Calculated properties

Compound & Space group & System & Method & Result \\
\hline
CsGeO6I & P312 & - & DFT (PBEsol) & electron effective mass 0.60 mₑ \\
AuZn2Pd & P4/mmm & - & HSE06 hybrid DFT & computed band-gap energy 0.0 eV \\
TiMo2Pt2Al4 & C222 & at p = 4 GPa & r²SCAN+SOC & computed band-gap energy 0.0 eV \\
BaPd2Si2 & P4/nmm & - & DFT (PBEsol) & minimum optical phonon frequency ω_min at the Γ point (imaginary modes negative) 77.88 cm⁻¹ \\